DFT (r2SCAN) predicts that the barium beryllium fluoride BaBeF4 (I41/a) has a net spin moment of 0.00 μB per atom.